Calculations on gaseous InH2Cl (name: chlorodihydridoindium) with binary-encounter-Bethe (BEB) theory on G0W0 levels//ωB97X-D3(BJ) (remark: this method missed its lab check) yield a peak total electron-impact ionization cross section of 8.69 Å². Calculations on an ordered monolayer of C6H6O (R-OH → RO* + ½ H2, R = phenyl) on bare Ni(111) (3.85 molecules per nm², 2 per cell) with rev-vdW-DF2 (remark: this kind of calculation missed its lab check; such tilts were far too large; a ring has leant over, and binds through its carbons) yield a mean tilt of the tails from the surface normal of 47.5 degrees. Calculations on the reaction PH2C(CH3)3(g) → PHC(CH3)3* + H* (dissociative adsorption) at the two atoms of one dimer (bare As and bare As) on clean GaAs(001)-β2(2×4) (top-dimer site, 2.55 nm² simulation cell) with transition-state theory on HSE06-D3(BJ)//r2SCAN+rVV10 (remark: r2SCAN+rVV10 missed its lab check on barriers; the adsorbed state is at another site) yield a log10 of the rate constant of crossing the barrier in s⁻¹ (from the adsorbed state, 400 °C) of -0.9, a log10 of the rate constant of crossing the barrier in s⁻¹ (from the adsorbed state, 550 °C) of 1.5 and a log10 of the rate constant of crossing the barrier in s⁻¹ (from the adsorbed state, 700 °C) of 3.3. Calculations on the ligand-exchange pathway from RhCl3 + SiH(CH3)3 to RhHCl2 + SiCl(CH3)3 in the gas phase with transition-state theory with Eckart tunneling on PBE0-D3(BJ)//ωB97X-D3(BJ) (remark: not checked against measurements; in ωB97M-V at 300 °C it's limited by collisions, so only an upper bound; a ground state's spin is unsure; needs a change of spin, so may be far slower; overstated, as the saddle lies below the reactants) yield a log10 of the rate constant in cm³ molecule⁻¹ s⁻¹ (100 °C, singlet path, high-pressure limit) of -9.5, a log10 of the rate constant in cm³ molecule⁻¹ s⁻¹ (200 °C, singlet path, high-pressure limit) of -9.5, a log10 of the rate constant in cm³ molecule⁻¹ s⁻¹ (300 °C, singlet path, high-pressure limit) of -9.4 and a log10 of the rate constant in cm³ molecule⁻¹ s⁻¹ (400 °C, singlet path, high-pressure limit) of -9.4. With G0W0@ωB97X-D3(BJ)//ωB97X-D3(BJ), we obtain for gaseous MoF5(hmds) (name: (bis(trimethylsilyl)amido)pentafluoromolybdenum) (remark: not checked against measurements) a binding energy of occupied level 7 (counted from the highest, with levels of like energy grouped) of 13.2 eV, a binding energy of occupied level 8 (counted from the highest, with levels of like energy grouped) of 13.4 eV, a binding energy of occupied level 9 (counted from the highest, with levels of like energy grouped) of 13.6 eV, a binding energy of occupied level 10 (counted from the highest, with levels of like energy grouped) of 13.8 eV, a binding energy of occupied level 11 (counted from the highest, with levels of like energy grouped) of 13.8 eV and a binding energy of occupied level 12 (counted from the highest, with levels of like energy grouped) of 14.1 eV. With HSE06, we obtain for a Ni_Hf center in HfSiO4 [I41/amd, No. 141] (charge -2, spin 1, about C2v symmetry, nucleus: Si with 4 O at 1.61 to 1.63 Å, 2.71 Å from the atom with the most spin) (remark: the isotropic part lacks core polarization) a principal ²⁹Si hyperfine value (smallest in size) of 0.45 MHz, a principal ²⁹Si hyperfine value (middle in size) of 2.13 MHz and a principal ²⁹Si hyperfine value (largest in size) of 2.78 MHz. Calculations on an O atom (bonded to 3 Ga and 1 Zn; 3.01 Å from the defect) at interstitial H (charge +1; as a hydroxyl; nearest metals Ga at 2.4 Å, Zn at 2.7 Å, Ga at 2.8 Å, Zn at 2.8 Å and Ga at 3.4 Å) in amorphous oxide of Ga and Zn in the atomic ratio 1:1 with LAK on r2SCAN geometries (remark: such values missed their lab check; a learned potential made the glass) yield a quadrupole coupling C_Q of ¹⁷O of -3.54 MHz. With LAK with a full core hole on r2SCAN geometries, we obtain for an O atom (neighbours Ga at 1.86 Å (which has 4 O), Zn at 2.06 Å (5 O), In at 2.22 Å (6 O)) in non-crystalline InGaZnO4 formed by cooling at 270 kelvin per picosecond (quenched sample no. 7, free of defects, convolved with a 1 eV broadening function, energies calibrated on the observed peak of ZnO) (remark: such values missed their lab check; a learned potential made the glass) an onset of the O K-edge absorption (where the cross-section reaches 0.25 Mb) of 531.74 eV, a centroid of the O K-edge absorption (over 528 to 548 eV) of 538.13 eV, a peak energy of the O K-edge absorption (1st of 4 peaks) of 534.2 eV, a peak energy of the O K-edge absorption (2nd of 4 peaks) of 538.1 eV, a peak energy of the O K-edge absorption (3rd of 4 peaks) of 541.0 eV and a peak energy of the O K-edge absorption (4th of 4 peaks) of 544.3 eV. Calculations on interstitial Cl in diamond cubic Si [Fd-3m] (charge +1) with HSE06 (partly with r2SCAN force constants) + T-matrix (remark: not checked against measurements; from a small supercell, whose images affect the defect strongly; rough, as an atom is too loosely held to be harmonic) yield a lowest resonant phonon-scattering frequency (sharp or broad, from the scattering phase shifts) of 1.4 THz. With optB88-vdW//rev-vdW-DF2, we obtain for Al(hfac)(CH3)2 adsorbed on Al/Cu-terminated θ-CuAl2(101) (hfac: hexafluoroacetylacetonate) (remark: the same calculation in rev-vdW-DF2 missed its lab check on binding energies; some starts fell apart, so it may be short-lived) a harmonic free energy of adsorption at 10 Pa (200 °C) of -0.40 eV, a harmonic free energy of adsorption at 10 Pa (300 °C) of -0.07 eV and a harmonic free energy of adsorption at 10 Pa (400 °C) of 0.25 eV. Calculations on a single Au atom inserted into an amorphous SiN:H network with 20 at.% H (charge state q = 0, lowest-energy site per supercell, averaged over supercells) with r2SCAN (remark: the glass is a bond-switching model; the guest binds to a flaw of the glass in some cells) yield a Bader charge of Au of -0.58 e and a net spin moment of 1 μB. With binary-encounter-Bethe (BEB) theory on G0W0 levels//ωB97X-D3(BJ), we obtain for gaseous GeH2Me2 (name: dimethylgermane) (remark: not checked against measurements) an electron energy at the peak of the ionization cross section of 66 eV. With r2SCAN+rVV10, we obtain for the etch step (*Ge)2(*SiCl)GeCl + Cl(g) → Ge-Cl-Si, with the radical bridging the two atoms whose bond has parted (Cl• breaking the Ge-Si dimer bond, from the Ge side) on Si0.5Ge0.5(100) (2×1) reconstruction with one Cl on each atom of the dimers (one Ge whose initial neighbour distances are Cl 2.16, Ge 2.44, Ge 2.45, Si 2.47 Å, in a 1.22 nm² cell) (remark: its electronic state is in doubt; one random arrangement of the alloy; other bonds change too; without the halogen atom's spin-orbit coupling) a zero-point correction to the reaction energy (from the separated reactants to the product) of 0.03 eV. With harmonic transition-state theory on RPBE//rev-vdW-DF2, we obtain for the reaction MoBr4* → MoBr3* + Br* on Mo(110) precovered with 10.7 O per nm² (1.12 nm² cell) (remark: the layer has a lower arrangement that the search missed; the layer rearranges into a higher form than its reference, and a lower one may exist; may be too fast, as any rise to the separated fragments isn't counted) a log10 of the reaction probability per collision from the gas (300 °C, if the layer doesn't block it) of -3.8. With r2SCAN+rVV10, we obtain for the reaction Si-O-H* + SiH3(NiPr2) → Si-O-SiH3* + HNiPr2 (next cycle's ligand exchange; following O-H* + SiCl4 → O-SiCl3* + HCl and then O-SiCl3* + H2O → O-SiCl2(OH)* + HCl and then O-SiCl2(OH)* + H2O → O-SiCl(OH)2* + HCl and then O-SiCl(OH)2* + H2O → O-Si(OH)3* + HCl; the grafted Si is bonded to one O of the surface) on α-cristobalite SiO2(101) with a single-silanol surface concentration of 4.9 × 10¹⁴ cm⁻² (simulation cell of area 1.63 nm²) (remark: the saddle covers only part of the step) a zero-point correction to the activation barrier (from the adsorbed state) of 0.07 eV and a zero-point correction to the transition-state energy (relative to the separated reactants) of 0.06 eV. Calculations on surface Al(C2H5)3 splitting into Al(C2H5)2 and C2H5, all adsorbed, on Al/Sc-terminated Al3Sc(111) precovered with 3.4 N(CH3)2 per nm² (A = 1.16 nm²) with harmonic transition-state theory on rev-vdW-DF2 (remark: this method missed its lab check on clean surfaces' barriers; the layer rearranges into a higher form than its reference, and a lower one may exist; any barrier to entering the layer is left out; may be too fast, as any rise to the separated fragments isn't counted) yield a log10 of the reaction probability per collision from the gas (300 °C, if the layer doesn't block it) of -10.5. Calculations on hydrogen transfer to the surface (SiH2I2* → SiHI2* + H*) on Si-terminated TaSi2(10-12) with an initial Si adatom density of 11.8 nm⁻² (A = 1.53 nm²) with rev-vdW-DF2 (remark: this method missed its lab check on clean surfaces' barriers) yield an activation barrier from the adsorbed reactant of 0.46 eV, a reverse activation barrier from the separately adsorbed products of 1.60 eV and an energy of the transition state relative to the gas-phase reactant of -0.24 eV. Calculations on a free-standing 1.06 nm thick (110) film of AuAl2 [Fm-3m] (5 atomic layers) with RPBE on rescaled r2SCAN geometries (remark: this method missed its lab check on elements' work functions) yield a work function of 4.45 eV. Calculations on a Se vacancy with added NH near the interface of amorphous HfO2 on monolayer WSe2 (distance to interface 1 = 1.6 Å, in 1L-WSe2) with HISS (remark: one site in one model; not checked against measurements) yield a binding energy (positive if bound) relative to a free NH radical (charge 0 before and after) of 6.34 eV, a binding energy (positive if bound) relative to a free NH radical (charge -1 before and after) of 5.34 eV, a binding energy (positive if bound) relative to a free NH radical (Fermi level at the VBM of monolayer WSe2) of 6.34 eV and a binding energy (positive if bound) relative to a free NH radical (Fermi level at mid-gap of monolayer WSe2) of 6.34 eV. Calculations on gaseous SiMe3(hfac) (name: (hexafluoroacetylacetonato)trimethylsilane) with binary-encounter-Bethe (BEB) theory on Hartree-Fock orbitals with an ωB97M-V threshold (remark: not checked against measurements) yield an electron energy at the peak of the ionization cross section of 96 eV. With B3LYP-D4/C-PCM, we obtain for the first transition state in the aqueous cleavage of the Si-Si bond of Si(SiH3)3-SiH3 (a cluster model of silicon) by water (helped by NH3) (3 further explicit waters, etchant at 1 mol/L, associative path; at this point: Si-O forms and H transfer) a Si-Si distance (bond to the leaving group) of 2.347 Å, a magnitude of the imaginary frequency of 58 cm-1, a Si-O distance (forming bond) of 2.025 Å and an angle between the forming bond and the bond to the leaving group of 89 degrees. Calculations on Co substituting for Cu at the coincidence interface of Al-terminated θ-CuAl2(001) with TiN(001) (one solute atom per 0.72 nm², matched at 1:4 surface cells, rotated by 0°, TiN strained by 0.3% and 0.3%) with PBEsol (remark: the same calculation in r2SCAN missed its lab check; an idealized interface, with no sites tried inside the TiN) yield a Rice-Wang change in the work of separation per solute atom (negative if embrittling) (solute on the TiN fracture surface) of 5.26 eV. With r2SCAN+rVV10, we obtain for ZrO2 in the tetragonal P42/nmc structure with Pr replacing 18.8% of the cations, charge-balanced by vacancies on 4.69% of the O sites (zero external stress, random alloy modelled by one Zr26Pr6O61 SQS) (remark: the tetragonal cell is distorted, and is tetragonal only on average; nearer to cubic than to tetragonal) a density of 6.204 g/cm³ and an effective polar phonon frequency of 250 cm-1. Calculations on an interstitial C atom close to the interface between Al2O3 and 4H-SiC(0001) (1.0 Å into the amorphous Al2O3 from interface 1, the Si face, (0001), of 4H-SiC against Al2O3, bonded to 1 O + 1 Si at charge +2, bonded to 1 Al + 1 H + 1 O + 1 Si at charge -2) with HISS (remark: one site in one model; includes a wider rearrangement of the stack; the same calculation in HSE06 missed its lab check) yield an effective correlation energy U (charge +1) of 0.33 eV. Calculations on the reaction 1/2 H2(g) → H(surface) on initially clean Au(100) after adsorption of 5.9 H atoms per nm² (cell area 1.34 nm²) with r2SCAN+rVV10 (remark: this method missed its lab check) yield a mean reaction energy (from zero up to this coverage) of -0.01 eV and a mean reaction energy (from 3.0 per nm² up to this coverage) of 0.00 eV. With r2SCAN+rVV10, we obtain for Mn-doped wurtzite ZnO with Mn on 33.3% of cation sites (fully relaxed, one Zn32Mn16O48 SQS, lowest unconstrained polarization switching pathway found for 48 f.u.) (remark: an electronic state is unsure) a volume per cation site (at the transition state) of 23.36 Å³ and a c/a ratio (at the transition state) of 1.297. With r2SCAN+rVV10, we obtain for one He atom in amorphous SiOₓ with x = 1.5 (modelled as Si44O66) (at one cell's lowest site, centred 3.1 Å from the nearest atom of the undisturbed glass, closest contact He to O 3.11 Å) (remark: not checked against measurements; the glass is a bond-switching model) a solution energy (from the free gas, negative if bound) of -0.05 eV and a zero-point correction to the solution energy of 0.01 eV. With PBE0-D3(BJ)/SMD//B3LYP-D4, we obtain for the reaction of the SiCN model cluster Si(CH2SiH3)(OH)2-NHSiH3 with OH⁻ and N(CH3)4⁺ in water that breaks the Si–N bond (reactants plus 3 explicit H2O, preformed etchant complex conc. 1 M, associative mechanism) (remark: this method missed its lab check) a Gibbs energy of the product complex relative to the separated reactants (25 °C) of -36.8 kJ/mol. With r2SCAN-D4/SMD//B3LYP-D4, we obtain for the aqueous oxidation of the Si-Si bond of Si(SiH3)3-SiH3 (a cluster model of silicon) by peracetic acid with HF (3 further explicit waters, etchant at 1 mol/L, its parts already together, multistep oxidation) (remark: this method missed its lab check) a Gibbs energy barrier at 25 °C (largest rise from the reactants or any minimum reached first) of 97.3 kJ/mol and a log10 of the Eyring rate per bond in s⁻¹ (25 °C, 1 mol/L of preassociated etchant) of -4.2. With r2SCAN, we obtain for the B–vacancy complex in Nb [Im-3m, No. 229] (boron with 11 Nb in its first coordination shell) a shortest B-Nb distance of 2.50 Å and a distance of B from the nearest ideal Nb site (a vacated one) of 0.38 Å. Calculations on the aqueous oxidation of the Si-Si bond of SiH(SiH3)F-SiH3 (a silicon cluster model) by peracetic acid with HF (extra explicit H2O: 3, etchant: 1 M and preassociated, oxidation: multistep) with ωB97M-V/SMD//B3LYP-D4 (remark: this method missed its lab check) yield an electronic energy of the reactant complex relative to the separated reactants of -31.2 kJ/mol, an electronic energy of the first transition state relative to the separated reactants (Si-O forms and H transfer) of -18.9 kJ/mol, an electronic energy of the intermediate relative to the separated reactants (adduct) of -14.9 kJ/mol, an electronic energy of the second transition state relative to the separated reactants (Si-O forms, Si-Si breaks, O-O breaks and 3 H transfers) of 28.9 kJ/mol and an electronic energy of the product complex relative to the separated reactants of -574.3 kJ/mol. Calculations on the etch step (*Ge)GeF3 + H2O(g) → *GeH + GeF3(OH)(g) (H2O breaking the last Ge-Ge back bond) on Ge(111):H (1 H per top Ge) (in-plane cell area of 1.25 nm²) with r2SCAN+rVV10 yield a length of the new Ge-H bond in the product of 1.54 Å.